First-principles data

Compound & Symmetry & System & Method & Mean strain normal to the load axis [%] \\
\hline
VW7N8 & P3m1 & +0.75% uniaxial strain along [0001] & PBEsol & -0.252 \\
W2SSe3 & P3m1 & -1% uniaxial strain along [1-100] & PBE+D3(BJ) & 0.169 \\
tetragonal Ru$_2$LaKO$_6$ & P4/mmm & -1.2% uniaxial strain along [001] & PBE & 0.483 \\
Sr2TiSnO6 & I4/m & +0.75% uniaxial strain along [001] & PBEsol & -0.224 \\
Ruddlesden–Popper Ta$_2$SrLi$_2$O$_7$ & I4/mmm & +3% uniaxial strain along [001] & PBE & -0.426 \\
CdI2-type platinum(IV) selenide & - & -1.2% uniaxial strain along [1-100] & PBE+D3(BJ) & 0.476 \\
hexagonal NbTa$_2$N$_3$ & P$\bar{6}$m2 & +0.8% uniaxial strain along [1-100] & PBE & -0.170 \\
rhombohedral ordered Cd$_{0.5}$Zn$_{0.5}$Te & R3m & +2% uniaxial strain along [11-20] & PBE & -0.591 \\
tetragonal lead titanium oxide & - & +0.8% uniaxial strain along [001] & PBE & -0.145 \\
trigonal ordered MgS$_{0.875}$Se$_{0.125}$ & P3m1 & -0.5% uniaxial strain along [1-100] & PBE & 0.168 \\
zinc(II) oxide & - & -1.5% uniaxial strain along [0001] & PBEsol & 0.510 \\
trigonal TiSiC$_2$ & P3m1 & -2.4% uniaxial strain along [11-20] & PBEsol & 0.583 \\
trigonal tellurium & - & -1% uniaxial strain along [1-100] & PBE+D3(BJ) & 0.284 \\
trigonal magnesium orthogermanate & P$\bar{3}$m1 & -1.6% uniaxial strain along [11-20] & r2SCAN & 0.402 \\
hexagonal Ca$_4$RbAsO$_3$ & P$\bar{6}$m2 & +0.8% uniaxial strain along [0001] & PBE & -0.075 \\
rhombohedral NiCo$_2$Ru$_2$Si$_{10}$ & R3m & +0.75% uniaxial strain along [0001] & PBE & -0.224 \\
ZnK4AsP & R3m & ε_[11-20] = +1.5%, uniaxial & r2SCAN & -0.302 \\
trigonal ordered Ta$_{0.375}$Nb$_{0.625}$N & P3m1 & +1% uniaxial strain along [0001] & r2SCAN & -0.165 \\
rhombohedral FeY$_2$NaO$_6$ & R$\bar{3}$ & +1.5% uniaxial strain along [0001] & r2SCAN & -0.127 \\
hexagonal WNbS$_4$ & P$\bar{6}$m2 & +2% uniaxial strain along [11-20] & PBE+D3(BJ) & -0.367 \\
alpha-trisilicon tetranitride & P31c & -1.2% uniaxial strain along [0001] & PBE & 0.267 \\
hexagonal MoWV$_2$S$_8$ & P$\bar{6}$m2 & +2% uniaxial strain along [1-100] & PBE+D3(BJ) & -0.349 \\
alpha-moly disilicide & I4/mmm & -0.8% uniaxial strain along [110] & PBE & 0.109 \\
tetragonal germanium oxide & - & -2.4% uniaxial strain along [001] & PBEsol & 0.885 \\